Computed values

1. MgAl2O4 [Fd-3m], spinel structure, in shear on (111) along [11-2], other stresses relaxed: DFT-PBEsol true stress in shear at 21% strain 8.78 GPa, true stress in shear at 24.5% strain 9.57 GPa, true stress in shear at 28% strain 10.7 GPa, true stress in shear at 31.5% strain 12.4 GPa
2. α-quartz SiO2 [P3_221], P–S complex (P_Si–S_O), charge 0, spin 1/2, about C1 symmetry, nucleus: Si with 4 O at 1.61 to 1.63 Å, 3.09 Å from the atom with the most spin: hybrid DFT (HSE06) (remark: this charge is never the stable one; the isotropic part lacks core polarization) ²⁹Si A-tensor principal component of least magnitude -15.7 MHz, intermediate-magnitude principal value of the ²⁹Si hyperfine tensor -15.8 MHz, largest-magnitude principal value of the ²⁹Si hyperfine tensor -18.8 MHz
3. Ti interstitial in a-Ni60Nb40, inserted into the largest voids, then relaxed, average over sites: RPBE on r2SCAN geometries (remark: the same calculation in r2SCAN missed its lab check; a learned potential made the glass; single hops understate the barrier to diffusion) single-hop diffusion barrier, easiest hop 1.19 eV
4. gaseous Cu(N2), name: (dinitrogen)copper: G0W0@ωB97X-D3(BJ)//ωB97X-D3(BJ) (remark: not checked against measurements) BE of occupied level 1 (levels counted from the highest, degeneracies grouped) 7.4 eV, BE of occupied level 2 (levels counted from the highest, degeneracies grouped) 9.8 eV, BE of occupied level 3 (levels counted from the highest, degeneracies grouped) 15.7 eV, BE of occupied level 4 (levels counted from the highest, degeneracies grouped) 16.9 eV, BE of occupied level 5 (levels counted from the highest, degeneracies grouped) 19.1 eV, BE of occupied level 6 (levels counted from the highest, degeneracies grouped) 34.8 eV
5. SnSSe/HfSe2 heterobilayer (SnSSe on top, ordered Se-Sn-S from the bottom) under interlayer sliding from AbC AbC to AbC BcA stacking, atomic planes listed from the bottom, A/B/C for anions, layers strained to share one in-plane unit cell: rev-vdW-DF2 (remark: not checked against measurements; sensitive to the choice of valence shells) interlayer binding energy for AbC AbC stacking 18.96 meV/Å², ΔE_slide out of AbC AbC stacking 24.44 meV per unit cell, sliding barrier per area out of AbC AbC stacking 2.011 meV/Å², sliding barrier starting from the AbC BcA stacking configuration 7.10 meV per unit cell, peak interlayer shear stress out of AbC AbC stacking 394 MPa
6. rutile GeO2, Tc substituting for Ge, charge 0, spin 3/2, about D2h symmetry, nucleus: Ge with 6 O at 1.86 to 1.91 Å, 3.46 Å from the atom with the most spin, mean of 4 alike: PBEsol on HSE06 geometries C_Q(⁷³Ge) 18.6 MHz, spin-up minus spin-down electron count in the atom's Voronoi cell 0.004 electrons
7. a single In adatom at a B step (with a triangular microfacet) of Rh(111): RPBE energy change for attachment to the step from the lower terrace, relative to the terrace site -0.524 eV
8. NH3* → NH2* + H* on the Al-terminated D0₂₃ ZrAl3(110) surface: harmonic transition-state theory on optB88-vdW//rev-vdW-DF2 (remark: the same calculation in rev-vdW-DF2 missed its lab check on barriers) log10 of the forward rate coefficient in s⁻¹ at 200 °C 4.1, log10 of the forward rate coefficient in s⁻¹ at 300 °C 5.5, log10 of the forward rate coefficient in s⁻¹ at 400 °C 6.6, log10 of the site-normalized backward rate constant in s⁻¹ at unit coverages, 300 °C -2.3, log10 of the reaction probability per gas-surface collision at 300 °C -2.1
9. Os2Al3 [I4/mmm], freestanding nanowire (growth direction [110], diameter 0.99 nm), Al15Os10 per period, 25 atoms in total: DFT (r2SCAN) (remark: partly reconstructed from the ideal cut; magnetic here, unlike the bulk, perhaps spuriously) mean bond-length relaxation (d_relaxed − d_ideal)/d_ideal from the ideal cut -0.5 %, largest center-to-center distance between atoms across the nanowire 9.3 Å
10. bare Si(001)-(2×1) surface, biaxial strain −3.0%, neutral S atom on Si's site, slab model with a 2.22 nm² lateral cell: rev-vdW-DF2//r2SCAN+rVV10 (remark: r2SCAN+rVV10 missed its lab check; includes a rearrangement of the surface; may include the trapping of the dopant's carrier) layer-9-to-layer-4 segregation energy, beneath-dimer-row position, negative values favour segregation -1.23 eV
11. a-InGaZnO (In:Ga:Zn = 3:1:1), O atom (bonded to 3 In and 1 Zn; 3.09 Å from the defect) at an O vacancy with one H 3.9 Å away (charge -1; as H on metal; the missing O was bonded to 2 In and 1 Zn; the metals nearest to the vacant site are Ga at 1.1 Å, Zn at 1.8 Å, Zn at 2.0 Å, In at 3.3 Å and Zn at 3.4 Å): DFT (r2SCAN) (remark: such values missed their lab check; a learned potential made the glass; it may ionize in a larger cell; metals trap two of the electrons, and in HSE06 such forms are almost never as stable as charge +1) ¹⁷O quadrupole coupling C_Q (eQV_zz/h) 3.21 MHz, quadrupole asymmetry parameter η 0.32
12. 4H-SiC, Ag substituting for Si, 4H, Si(h) site, q = -1, 2 unpaired e⁻, no phonon–carrier scattering, defect density 1e20 cm⁻³, RTA at 300 K: HSE06 (partly with r2SCAN force constants) + T-matrix and Boltzmann transport (remark: the same calculation in r2SCAN missed its lab check on dopants that give free carriers; the defect's scattering is probably a little low; leaves out scattering by the defect's spin or reorientation; may not be converged in the phonon mesh; rough, as its electronic state depends on the k-points; the force constants are rough) frequency below which phonons carry 50% of the heat 2.1 THz, phonon mean free path ℓ at which the normalised accumulated κ is 50% 1100 nm